ordered Ge2.5Si0.5C in R3m, rhombohedral, ε_biax = +2% in the (0001) plane by DFT-PBEsol => density of states within about 0.2 eV of the Fermi energy 0.078 states/eV per atom